1. calcium gold arsenide (CaAuAs) (space group P-62m): WC (remark: doubtful: it includes the strain energy of another functional's geometry) energy relative to the P-6m2 structure -38.87 meV/atom